ωB97M-V/SMD//B3LYP-D4 run on GaAs model cluster GaCl2(H2O)-AsH2 at the second intermediate of its gallium–arsenic bond cleavage by HCl in aqueous medium, 3 further explicit waters, etchant at 1 mol/L, its parts already together, a path on which the metal first binds the new group; at this point: with the bond whole and a new group other than water on the metal finished: Ga-As Wiberg bond order (bond to the leaving group) = 0.49, intrinsic atomic orbital charge on the central Ga = 0.76 e, intrinsic atomic orbital charge on the leaving As = 0.31 e
ωB97M-V/SMD//B3LYP-D4 run on second transition state (TS2) in the mechanism by which HCl cleaves the Ga–As bond of Ga(OH)2(H2O)-AsH2 (a cluster representing GaAs) in water, 3 further explicit waters, etchant at 1 mol/L, its parts already together, a path on which the metal first binds the new group; at this point: H transfer finished: Ga-As Wiberg bond order (bond to the leaving group) = 0.80, intrinsic atomic orbital charge on the central Ga = 0.99 e, intrinsic atomic orbital charge on the leaving As = 0.14 e